DFT results

Calculations on the band of the O-H stretch of OH bonded to Si (one mode per cell) at the reacting site after the step O-HfCl3* + MeNH2 → O-HfCl2(NHMe)* + HCl (earlier: HfCl4 binds at O-H and loses Cl as HCl) on Q³ α-cristobalite SiO₂(101) surface (4.9 SiOH nm⁻²) (1.6 nm² surface cell) with PBEsol (remark: such values missed their lab check in r2SCAN+rVV10; another conformer than in r2SCAN+rVV10; the product may have lower forms) yield a harm. freq. of 3633 cm^-1.